Compound	Symmetry	System	Method	Remark	Vertical emission energy if radiative (electron capture at charge -1) [eV]	Vertical photoionization energy (electron release from charge -2) [eV]
monoclinic HfO2	P21/c	Rh on Hf's site, net spin 0 μB at charge -1 and 1 μB at charge -2	DD-r²SCAN	such values missed their lab check	0.73	3.53